Calculated properties

the gas-phase dissociation SnCl2(OMe)⁻ → SnCl(OMe) + Cl⁻ by ωB97M-V//ωB97X-D3(BJ) (remark: not checked against measurements) -> reaction energy for dissociation at 0 K 2.04 eV
amorphous InGaZnO4 (cooled at 3 K/ps), Ga atom (bonded to 5 O; 2.91 Å from the defect) at interstitial H (charge +1; as a hydroxyl; nearest metals Zn at 2.4 Å, Zn at 2.5 Å, In at 2.6 Å, Ga at 2.9 Å and In at 3.0 Å) by LAK on r2SCAN geometries (remark: such values missed their lab check; a learned potential made the glass; includes a lasting rearrangement of the glass) -> ⁷¹Ga C_Q -21.8 MHz
clean W(110), O atom (in C5MoO5; bonded to C; one of 3 alike) of reacted Mo(CO)6 (split into C5MoO5 (on W) and CO (on W)), adsorbate coverage of 0.88 per nm² by RPBE ΔSCF on r2SCAN+rVV10 geometries (remark: its lab check passed, but had no case like this; other products may be lower) -> O 1s BE (vs. E_F, one-point calibration to experiment) 532.24 eV
amorphous TiO2 with 4.1 OH/nm², reaction O-H* + TiCl4 → O-TiCl3* + HCl, cell footprint 1.46 nm² by optB88-vdW//r2SCAN+rVV10 (remark: not checked against measurements; one patch of a glass that a learned potential made) -> reaction energy with the products still adsorbed, referenced to the separated reactants -1.25 eV, reaction energy from the separated reactants to the separated products -0.76 eV, byproduct desorption energy, E_des 0.49 eV
H2 adsorbed on Ru(0001) precovered with 0.6 cymene per nm², 1.59 nm² cell, cymene: p-cymene by rev-vdW-DF2 (remark: this method missed its lab check on clean surfaces; it may split as it lands; the clean surface's cell may differ in width) -> adsorption energy penalty vs. the clean surface (positive = weaker binding) 0.04 eV
PtSi (space group Pnma, No. 62), randomly located platinum vacancy defects (V_Pt), defect-to-lattice-site ratio 12.0:100, corresponding to 24% of the platinum positions by r2SCAN on PBEsol geometries (remark: the perfect host distorts too; a cell changed shape, which a film might not allow) -> DOS at E_F 0.24 states/(eV atom)
amorphous HfO2 with 6.7 OH per nm², tetrakis(dimethylamido)hafnium adsorbed on a full inhibitor layer of (diethylamino)trimethylsilane (bound by SiMe3(NEt2) + H* → SiC3H9* + C4H11N; 2.5 per nm²), 1.19 nm² cell by rev-vdW-DF2//r2SCAN+rVV10 (remark: not checked against measurements; one patch of a glass that a learned potential made) -> molecular adsorption energy (negative if bound) -0.72 eV
a-GaZnO (Ga:Zn = 1:5), Zn atom (bonded to 4 O at 1.90 to 2.01 Å) (the lower in coupling of 2 such), quenched sample no. 2, free of defects by HSE06 on r2SCAN geometries (remark: such values missed their lab check; a learned potential made the glass) -> ⁶⁷Zn NQCC (C_Q) -17.9 MHz
α-quartz SiO2 (space group P3221), Mg on Si's site next to interstitial K, charge -1, atom: Mg with 4 O at 1.85 to 1.95 Å, part of the defect by r²SCAN -> ground-state Bader charge of Mg 1.67 e
the gas-phase ion-pair formation e⁻ + SiHCl2 → SiHCl⁺ + Cl⁻ + e⁻ by ωB97M-V//ωB97X-D3(BJ) (remark: not checked against measurements) -> thermodynamic energy threshold E_thr at 0 K 8.79 eV
CHNH(ads) → CNH(ads) + H(ads) on the Ni(111) surface by rev-vdW-DF2 (remark: this method missed its lab check) -> E_TS − E_IS, with the adsorbed reactant as initial state 0.81 eV
a-InGaZnO (In:Ga:Zn = 1:3:6), O atom (bonded to 1 Ga and 3 Zn; 2.00 Å from the defect) at interstitial H (charge -1; as a hydroxyl; nearest metals Zn at 2.3 Å, Zn at 2.4 Å, Ga at 2.4 Å, Zn at 2.7 Å and Zn at 2.9 Å) by r²SCAN (remark: not checked against measurements; a learned potential made the glass; metals trap two of the electrons, and in HSE06 such forms are almost never as stable as charge +1; without the cell's charged background, about 0.2 eV higher per unit of positive charge; with the core hole its sign may differ) -> initial-state ΔBE(O 1s) vs. the O mean in the defect-free film 0.12 eV, ΔE_B(O 1s, initial state) with respect to the same site in the defect-free cell -0.03 eV
unsupported single-layer h-BN containing one B monovacancy (V_B) with a single Ne atom on it by rev-vdW-DF2 on r2SCAN+rVV10 geometries (remark: r2SCAN+rVV10 missed its lab check on the few such cases measured; partly strain, at r2SCAN+rVV10's lattice constant) -> permeation TS energy (gas-phase reference) 3.11 eV, through-plane migration barrier (physisorbed state → TS) 3.15 eV
isolated slab with 6 metal-atom layers built from bulk ferroelectric Pca21 ZrO2 in the (100) orientation, polar axis c, 1×2 cell, bare, doped with 1 La for Zr and 1 interstitial H per 51 Å² cell, dopants in the second cation layer by one-shot HSE06 on r2SCAN+rVV10 orbitals and geometries (remark: not checked against measurements; includes a move of the H to the surface; the k-mesh can miss a band edge) -> dopant-side surface ionization potential 6.76 eV, ionization potential on the side away from the dopants 8.35 eV, electron affinity of the surface near the dopants 1.79 eV, electron affinity of the far surface 3.38 eV, theoretical E_g (counting any surface states) 4.97 eV
isolated Ta adatom on the clean, Ti-terminated TiN(111) surface by transition-state theory on rev-vdW-DF2 (remark: the same calculation in r2SCAN+rVV10 missed its lab check on barriers) -> rate constant k_hop(25 °C) per path, easiest direction 3.7e+08 s⁻¹, rate constant k_hop(100 °C) per path, easiest direction 2e+09 s⁻¹, rate constant k_hop(250 °C) per path, easiest direction 1.4e+10 s⁻¹, rate constant k_hop(400 °C) per path, easiest direction 4e+10 s⁻¹
amorphous Si3N4 with 4.3 NH2 and 4.3 NH per nm², reaction [C5H9O2]* + MoCl5 → Cl* + [C5H9O2]MoCl4 at a full inhibitor layer of pivalic acid (bound by tBuCOOH + NH2* → C5H9O2* + NH3; 3.4 per nm²), less one molecule per cell,, 1.16 nm² cell, gas at 10 Pa by transition-state theory on r2SCAN+rVV10 (remark: not checked against measurements; its edge-sharing tetrahedra may be unusually reactive; one patch of a glass that a learned potential made; the slab has a lower form; with estimated vibrations) -> log10 of the pre-exponential factor for the reaction from the adsorbed state in s⁻¹ at 400 °C 13.2, log10 of the first-order rate constant for reaction of the adsorbed species, in s⁻¹, at 400 °C -9.0
Mo5Si3 (space group I4/mcm), randomly placed Mo atoms on Si sites, 6.2 per 100 lattice sites, or 17% of the Si sites, atoms at rest, averaged over directions by PBEsol + Kubo-Greenwood (remark: not checked against measurements; may be somewhat high, as the method gives the perfect crystal a resistivity too) -> residual resistivity ρ_0 118 μΩ cm, residual electrical resistivity normalized by defect concentration 19 μΩ cm per % of sites
Mo(110), with half a layer of O in threefold hollows (2×1), C atom (bonded to 3 H and O; C-O 1.45 Å; one of 2 alike) of intact adsorbed Hf(OMe)4, coverage 0.89 per nm² by r2SCAN+rVV10 -> shortest C–H bond length 1.09 Å, largest bond length d(C–H) 1.10 Å, height above the topmost non-hydrogen atom of the adsorbate-free surface 1.7 Å
Si(001) 2×1 surface without co-adsorbates, reaction SiHCl* → SiCl* + H* (decomposition of an adsorbed fragment; the group's H moves to a surface Si atom that is two bonds from its site) bridging the two atoms of one dimer (Si and Si), cell cross-section 2.36 nm² parallel to the surface by transition-state theory on rev-vdW-DF2//r2SCAN+rVV10 (remark: r2SCAN+rVV10 missed its lab check on barriers; the path was followed in a higher electronic state) -> log10 of the rate constant in s⁻¹ at 400 °C 6.9, log10 of the rate constant in s⁻¹ at 600 °C 8.4, log10 of the rate constant in s⁻¹ at 800 °C 9.3, log10 of the rate constant in s⁻¹ at 1000 °C 9.9
cleavage of the Si–N bond of the silicon nitride cluster model Si(NH2)3-N(SiH3)2 by H2SO4 in aqueous solution, associative reaction path, 1 M etchant as a preformed complex, 3 added explicit waters by ωB97M-V/C-PCM//B3LYP-D4 (remark: this method missed its lab check; the change with temperature is unreliable; probably overstates the barrier, as another protonated group would leave first; ωB97M-V's Si-N barriers are far below those from measured etch rates) -> log10(k_Eyring/s⁻¹) per bond at 80 °C with 1 mol/L pre-associated etchant -0.3, log10(k_Eyring/s⁻¹) per bond at 160 °C with 1 mol/L pre-associated etchant 1.9
a single Mo adatom on Cu(100) by transition-state theory on PBEsol with r2SCAN+rVV10's prefactor (remark: the same calculation in r2SCAN+rVV10 missed its lab check on barriers; the prefactor is assumed, and may be tenfold off) -> Γ_ex per path for adatom exchange with a surface atom at 25 °C 0.41 s⁻¹, Γ_ex per path for adatom exchange with a surface atom at 100 °C 150 s⁻¹, Γ_ex per path for adatom exchange with a surface atom at 250 °C 130000 s⁻¹, Γ_ex per path for adatom exchange with a surface atom at 400 °C 5.6e+06 s⁻¹
polar orthorhombic ZrO2 containing Si on 6.25% of the cation sites in a planar arrangement, adjacent cation planes normal to the b axis being filled in turn, no applied stress or strain, modeled with a Zr30Si2O64 cell by DFT-LDA (remark: not checked against measurements) -> mean high-frequency relative permittivity 5.39
an isolated pair of neutral Mo and I atoms, lowest electronic state found, spin-unrestricted by scalar-relativistic r2SCAN -> net unpaired electron count at an internuclear distance of 2.4 Å 5
(10-10) surface of AlN with one NH2 group bound to each outermost aluminum atom and one hydrogen atom to each outermost nitrogen atom, Br atom (in AlBr2; bonded to Al; accepting 3 H bonds from N; one of 2 alike) of the adsorbed product of the step N-H* + AlBr3 → N-AlBr2* + HBr, adsorbate coverage of 1.08 per nm² by r2SCAN+rVV10 (remark: the product may have lower forms) -> r(Br-Al) 2.40 Å, length of the shortest hydrogen bond accepted from N (H to acceptor) 2.39 Å, height above the topmost non-hydrogen atom of the adsorbate-free surface 1.6 Å